Computed values

1. Br4Fr5I [Immm], (100) slab, 5.2 Å film: HSE06 electron affinity 1.45 eV
2. ZnAs2 (zinc arsenide) [P43212], (001) slab, 19.3 Å film: HSEsol electron affinity 3.41 eV
3. matlockite-type BaFI [P4/nmm], (100) surface, 11.5 Å film: PBEsol electron affinity 1.48 eV
4. Ag2CaSe4Si [I222], (100) slab, 10.6 Å film: r2SCAN electron affinity 4.44 eV
5. Li4SrAs2 (lithium strontium arsenide) [R-3m], (11-20) slab, 10.9 Å film: HSE06 electron affinity 2.65 eV
6. AsBa2OPZn2 [Cm], (010) slab, 6.1 Å film: GAM electron affinity 2.88 eV
7. SrScAgTe3 (strontium scandium silver telluride) [P21/m], (001) slab, 9.5 Å film: r2SCAN electron affinity 4.01 eV
8. NaCrF6 [Fm-3m], (001) surface, 4.1 Å film: HSE06 electron affinity 7.06 eV